Computed values

Compound & Space group & System & Functional & Remark & Result \\
\hline
Rh2PtNiAl4 intermetallic & R-3m & neutral Ni-on-Pt antisite, 32-atom cell & DFT-PBEsol & - & density of states within about 0.4 eV of the Fermi level 0.509 states/eV per atom \\
YRe4Si2 & P42/mnm & Pb substituting for Si, 1 in 8 & DFT-HSE06 & - & density of states within about 0.4 eV of the Fermi level 0.326 states/eV per atom \\
Y2RhPt5 & Pbam & - & DFT-r2SCAN & - & density of states within about 0.4 eV of the Fermi level 0.749 states/eV per atom \\
Zr14ReTe12 & I4/m & - & DFT-r2SCAN & - & density of states within about 0.4 eV of the Fermi level 0.576 states/eV per atom \\
Cu3AsS2Se2 & Fmm2 & Sn replacing As, 1 in 4 & DFT-HSE06 & - & density of states within about 0.4 eV of the Fermi level 0.233 states/eV per atom \\
Ag6InGa8 intermetallic & R-3 & neutral In-on-Ga antisite (10-fold site), 30-atom cell & r2SCAN+rVV10 & doubtful & density of states within about 0.4 eV of the Fermi level 0.263 states/eV per atom \\
Mo4Al3 intermetallic & I4/mmm & - & DFT-PBEsol & - & density of states within about 0.4 eV of the Fermi level 0.542 states/eV per atom \\
CaPtAuAl2 intermetallic & P4/nmm & neutral Ca-on-Au antisite, 30-atom cell & DFT-HSE06 & - & density of states within about 0.4 eV of the Fermi level 0.422 states/eV per atom \\
strontium calcium iridium silicide (SrCaIr2Si2) & P4mm & neutral Ir vacancy, 24-atom cell & OFR2 & - & density of states within about 0.4 eV of the Fermi level 0.504 states/eV per atom \\
La2RhIn8 intermetallic & Cmmm & Hg replacing In (site 1 of 3), 1 in 24 & DFT-r2SCAN & - & density of states within about 0.4 eV of the Fermi level 0.394 states/eV per atom \\
Mo6C2AsP & Amm2 & - & DFT-HSE06 & - & density of states within about 0.4 eV of the Fermi level 0.531 states/eV per atom \\
SrIrIn2Ga2 & Pmma & neutral Ir vacancy, 24-atom cell & SOGGA & - & density of states within about 0.4 eV of the Fermi level 0.321 states/eV per atom \\
Ni2AuIn2 intermetallic & P3m1 & - & DFT-PBEsol & - & density of states within about 0.4 eV of the Fermi level 0.566 states/eV per atom \\
PdSnSe3 & - & P substituting for Se (next to 3 Pd) in a sheet, 1 in 12 & TM & doubtful: the average over energy may be far from the value at the Fermi level itself, and can even change the other way & density of states within about 0.4 eV of the Fermi level 0.358 states/eV per atom \\
cobalt nickel silicide (CoNiSi) & Pnma & Mg replacing Co, 1 in 8 & DFT-PBEsol & - & density of states within about 0.4 eV of the Fermi level 0.649 states/eV per atom \\
L21 Fe2MnSi & - & - & AM05 & - & density of states within about 0.4 eV of the Fermi level 0.850 states/eV per atom; spin polarisation near the Fermi level 81.91 %; largest spin moment on one atom 2.451 μB \\
Re3P4 & P-1 & neutral P vacancy (next to 1 P and 4 Re), 35-atom cell & DFT-r2SCAN & - & density of states within about 0.4 eV of the Fermi level 0.400 states/eV per atom \\
Hf2V3Co intermetallic & R-3m & neutral interstitial N, 24-atom cell & HSE03 & - & density of states within about 0.4 eV of the Fermi level 0.685 states/eV per atom \\
Mg5Pt4Zn4 intermetallic & P-1 & - & TASK & - & density of states within about 0.4 eV of the Fermi level 0.263 states/eV per atom \\
Zr11ScNb2Rh10 & Cm & - & HSEsol & - & density of states within about 0.4 eV of the Fermi level 0.530 states/eV per atom \\
V3SiC & Cmcm & - & HISS & - & density of states within about 0.4 eV of the Fermi level 0.378 states/eV per atom \\
CrAu3 intermetallic & I4/mmm & neutral Cr vacancy, 32-atom cell & DFT-HSE06 & - & density of states within about 0.4 eV of the Fermi level 0.214 states/eV per atom; spin polarisation near the Fermi level -6.61 %; net spin moment of the cell 4.558 μB; largest spin moment on one atom 4.106 μB \\
lanthanum platinum aluminum oxide (LaPtAlO6) & P312 & neutral O vacancy, 27-atom cell & BEEF-vdW & - & density of states within about 0.4 eV of the Fermi level 0.603 states/eV per atom \\
strontium tungsten silver oxide (Sr2WAgO6) & C2/m & - & r2SCAN-L & - & density of states within about 0.4 eV of the Fermi level 0.230 states/eV per atom \\